Calculated properties

| formula | symmetry | functional | remark | hole effective mass (harmonic mean over directions) [m₀] |
|---|---|---|---|---|
| Sb4AlGaN6 | Cm | PBE | doubtful | 1.755 |